First-principles data

ZnCr4Se8 in F-43m; r2SCAN meta-GGA; mean Bader charge (Zn) 0.81 e; mean Bader charge (Cr) 1.24 e; mean Bader charge (Se) -0.72 e
CaPd3P in P4/nmm; r2SCAN meta-GGA; mean Bader charge (Ca) 1.46 e; mean Bader charge (Pd) -0.37 e; mean Bader charge (P) -0.33 e
Li4CoSiO6 in C2; r2SCAN+U; mean Bader charge (Li) 0.90 e; mean Bader charge (Co) 1.64 e; mean Bader charge (Si) 3.31 e; mean Bader charge (O) -1.42 e
Ra2AgCl6 in P21/c; r2SCAN+rVV10; mean Bader charge (Ag) 0.81 e; mean Bader charge (Ra) 1.66 e; mean Bader charge (Cl) -0.69 e
LiRhGeO4 in Imma; r2SCAN meta-GGA; mean Bader charge (Li) 0.91 e; mean Bader charge (Rh) 1.34 e; mean Bader charge (Ge) 2.45 e; mean Bader charge (O) -1.18 e
Ca2RhAg in Fm-3m; r2SCAN meta-GGA; mean Bader charge (Ca) 1.30 e; mean Bader charge (Rh) -1.64 e; mean Bader charge (Ag) -0.96 e
AuInGeS3 in Cmcm; r2SCAN meta-GGA; mean Bader charge (Au) 0.07 e; mean Bader charge (In) 1.44 e; mean Bader charge (Ge) 0.91 e; mean Bader charge (S) -0.81 e
KLiF2 in P4/nmm; r2SCAN meta-GGA; mean Bader charge (K) 0.87 e; mean Bader charge (Li) 0.91 e; mean Bader charge (F) -0.89 e
potassium chromite (KCrO2) in R-3m; r2SCAN+U; mean Bader charge (K) 0.81 e; mean Bader charge (Cr) 1.82 e; mean Bader charge (O) -1.32 e
YMnC2 in Amm2; r2SCAN meta-GGA; mean Bader charge (Y) 1.82 e; mean Bader charge (Mn) 0.56 e; mean Bader charge (C) -1.19 e
Ba2YSn2F11 in P32; r2SCAN meta-GGA; mean Bader charge (Ba) 1.75 e; mean Bader charge (Y) 2.38 e; mean Bader charge (Sn) 1.57 e; mean Bader charge (F) -0.82 e
DyAsS in Pnma; r2SCAN meta-GGA; mean Bader charge (Dy) 1.87 e; mean Bader charge (As) -0.54 e; mean Bader charge (S) -1.32 e
Ba2Eu2BiAsO in I4mm; r2SCAN+rVV10; mean Bader charge (Ba) 1.27 e; mean Bader charge (Eu) 1.33 e; mean Bader charge (Bi) -1.83 e; mean Bader charge (As) -1.91 e; mean Bader charge (O) -1.46 e
SrSn2 in Fd-3m; r2SCAN meta-GGA; mean Bader charge (Sr) 1.32 e; mean Bader charge (Sn) -0.66 e
C20H6F10N2 in P-1; r2SCAN+rVV10; mean Bader charge (C) 0.44 e; mean Bader charge (H) 0.08 e; mean Bader charge (N) -1.27 e; mean Bader charge (F) -0.67 e
K2CoPt2O6 in C2/m; r2SCAN+U; mean Bader charge (K) 0.86 e; mean Bader charge (Co) 1.37 e; mean Bader charge (Pt) 1.53 e; mean Bader charge (O) -1.02 e
CaCu4Zn4 in I4/m; r2SCAN meta-GGA; mean Bader charge (Ca) 1.44 e; mean Bader charge (Cu) -0.26 e; mean Bader charge (Zn) -0.10 e
Sr13Al6Ge8O in C2/m; r2SCAN meta-GGA; mean Bader charge (Sr) 1.35 e; mean Bader charge (Al) 0.40 e; mean Bader charge (Ge) -2.31 e; mean Bader charge (O) -1.54 e
MoCo2 in Cmcm; r2SCAN meta-GGA; mean Bader charge (Mo) 0.48 e; mean Bader charge (Co) -0.24 e
BeSc6Br10 in P-1; r2SCAN+rVV10; mean Bader charge (Be) -2.02 e; mean Bader charge (Sc) 1.57 e; mean Bader charge (Br) -0.74 e
Y5Ru4In in P4/mmm; r2SCAN meta-GGA; mean Bader charge (Y) 1.50 e; mean Bader charge (Ru) -1.62 e; mean Bader charge (In) -1.02 e
rock-salt gallium nitride in Fm-3m; r2SCAN meta-GGA; mean Bader charge (Ga) 1.76 e; mean Bader charge (N) -1.76 e
Tl3In3SnI8 in R-3m; r2SCAN+rVV10; mean Bader charge (Tl) 0.58 e; mean Bader charge (In) 0.64 e; mean Bader charge (Sn) 0.99 e; mean Bader charge (I) -0.58 e
RbTl2VF6 in P21/c; r2SCAN+U; mean Bader charge (Rb) 0.90 e; mean Bader charge (Tl) 0.87 e; mean Bader charge (V) 2.11 e; mean Bader charge (F) -0.79 e